Computed values

PBEsol run on V4NbSi3 in I4/mcm, +3.6% biaxial strain parallel to (001) finished: mean density of states in a window of roughly ±0.4 eV centred on E_F = 0.786 states/eV per atom, strain energy = 45.15 meV/atom, mean in-plane stress σ_∥ (positive = tensile) = 14.17 GPa
LDA run on TiTa5Al2C4 in P3m1, -0.8% uniaxial strain along [11-20] finished: mean density of states in a window of roughly ±0.4 eV centred on E_F = 0.277 states/eV per atom, strain energy = 1.062 meV/atom, uniaxial stress (+ tensile, − compressive) = -3.264 GPa
PBEsol run on TiW3C2 in P63/mmc, on the lattice of HfW3C2 finished: mean density of states in a window of roughly ±0.4 eV centred on E_F = 0.814 states/eV per atom
r2SCAN run on V3TiO8 in Cm, -3.6% biaxial strain parallel to (001) finished: mean density of states in a window of roughly ±0.4 eV centred on E_F = 0.249 states/eV per atom, spin polarization near the Fermi level = 99.73 %, highest spin moment of any atom = 1.235 μ_B, strain energy = 32.47 meV/atom, mean in-plane stress σ_∥ (positive = tensile) = -11.73 GPa
r²SCAN+D3(BJ) run on Hf3Ta2Se8Te2 in P3m1, at 0.5 GPa finished: mean density of states in a window of roughly ±0.4 eV centred on E_F = 0.344 states/eV per atom
PBEsol run on VTa2C3 in C2/c finished: mean density of states in a window of roughly ±0.4 eV centred on E_F = 0.437 states/eV per atom, E − E(Immm ordering) = -1.572 meV/atom
RPBE run on In8CuAg3 in C222 (remark: doubtful) finished: mean density of states in a window of roughly ±0.4 eV centred on E_F = 0.360 states/eV per atom
LDA run on In4Cu7Ni in P-3m1, at a pressure of 16 GPa finished: mean density of states in a window of roughly ±0.4 eV centred on E_F = 0.241 states/eV per atom
PBEsol run on IrCo2NiSi8 in P4/mmm, at 4 GPa finished: mean density of states in a window of roughly ±0.4 eV centred on E_F = 0.284 states/eV per atom
SCAN run on ordered W0.75Mo0.25Se0.5Te1.5 in Pm finished: mean density of states in a window of roughly ±0.4 eV centred on E_F = 0.236 states/eV per atom
r2SCAN run on Nb2WTiO8 in Pm finished: mean density of states in a window of roughly ±0.4 eV centred on E_F = 0.452 states/eV per atom
LDA run on WTaS4 in P-3m1 (remark: doubtful) finished: mean density of states in a window of roughly ±0.4 eV centred on E_F = 0.323 states/eV per atom